[DFT-LDA] Hg₂NaRbBr₆ in R-3 (remark: doubtful: it includes the strain energy of another functional's geometry): formation energy = -1.16 eV atom⁻¹